{"compound": "TaNbBi2O10", "space_group": "Amm2", "method": "r²SCAN", "remark": "without LO-TO splitting", "highest zone-center phonon frequency [cm-1]": 909}
{"compound": "Zr3S2SeTe3", "space_group": "Cm, #8", "system": "P = 6 GPa", "method": "rVV10", "remark": "without LO-TO splitting", "highest zone-center phonon frequency [cm-1]": 318}
{"compound": "LuYO3", "space_group": "Pnma, #62", "method": "r²SCAN", "remark": "without LO-TO splitting", "highest zone-center phonon frequency [cm-1]": 657}
{"compound": "In2CdGeN4", "space_group": "I-42m, #121", "method": "PET-OMat-S (machine-learned potential)", "remark": "without LO-TO splitting", "highest zone-center phonon frequency [cm-1]": 661}
{"compound": "Rh4TiMg3", "space_group": "R-3m, #166", "method": "PET-MAD-S 1.6 (machine-learned potential)", "remark": "without LO-TO splitting", "highest zone-center phonon frequency [cm-1]": 321}
{"compound": "ZnBeS2", "space_group": "I-42d, #122", "method": "GGA-PBEsol", "remark": "without LO-TO splitting", "highest zone-center phonon frequency [cm-1]": 569}
{"compound": "PtAs", "space_group": "P-3m1, #164", "method": "GGA-PBEsol", "remark": "without LO-TO splitting", "highest zone-center phonon frequency [cm-1]": 250}
{"compound": "SnGeSi6", "space_group": "Pmm2, #25", "system": "P = 1 GPa", "method": "r²SCAN", "remark": "without LO-TO splitting", "highest zone-center phonon frequency [cm-1]": 490}